{"formula": "Si: the Si(001) surface with 2 Ge, 1 Sb and 1 Si added, structure 86f10c", "xc": "r2SCAN meta-GGA", "energy change from the start [eV]": -2.00}